First-principles data

SiGe in Pmmn, neutral Si-on-Ge antisite, 32-atom cell, Ge-rich by GGA-PBEsol → formation energy -0.06 eV
(110)-oriented Pd3Zn2O8 surface in C2/m, #12, 10.0 Å slab by r²SCAN → electron affinity 6.34 eV
Cu3Mo2O9 in P-1, #2, hydrogen substituting for oxygen (site 3 of 9), 1 in every 18 substituted by HSE → calculated gap between filled and empty levels 1.028 eV, net spin moment of the cell 5 μB, largest spin moment on one atom 0.736 μB
ScInW2O8 in P-3m1, #164 by r²SCAN → volume 18.0 Å³/atom
Cu2HgSnSeTe3 in Cm, #8 by HSE → density of states within about 0.4 eV of the Fermi level 0.037 states/eV per atom
(101)-oriented Ni3CuAl2 surface in P4/mmm, #123, 8.2 Å slab by HSE → density of states within about 0.2 eV of the Fermi level 0.317 states/eV per atom
Ti3Sn in Cmcm by r²SCAN+D3(BJ) → volume 17.4 Å³/atom
VNi5 in C2/m by GGA-PBEsol → formation energy -0.18 eV/atom
Sr2Zn6Sn3 in P31m, #157, neutral strontium-on-tin antisite, 33-atom host supercell, chemical potentials taken from the elemental phases by GGA-PBEsol → formation energy 1.06 eV
PtTaNbTe6 in Cm, #8 by DFT-LDA → density of states within about 0.4 eV of the Fermi level 0.319 states/eV per atom
(010)-oriented YScTe3 surface in P21/m, #11, 4.2 Å slab by HISS+SOC → electron affinity 3.96 eV
TiS2I2 in C2/m, #12, neutral vacancy on the sulfur sublattice (site 1 of 2), 30-atom host supercell, chemical potentials taken from the elemental phases by SevenNet-l3i5+D3(BJ) (machine-learned potential) → formation energy 0.47 eV